At the MACE-MPA-0 (machine-learned potential) level, CaF2-type nickel disilicide shows a lowest optical phonon at the zone centre (negative if imaginary) of 262.5 cm⁻¹.